Computed values

substitutional Cl at the O site in amorphous InGaZnO4 quenched at 3 K/ps (where the host O had one 1.99 Å bond to Zn and two bonds to In of 2.03 and 2.05 Å) was studied in DFT (r2SCAN) (remark: a learned potential made the glass; not checked against measurements; one site in one model; in a larger cell the conduction band may take its electrons; includes a lasting rearrangement of the glass), where its (1+/1-) level's depth below the conduction band minimum equals -0.92 eV.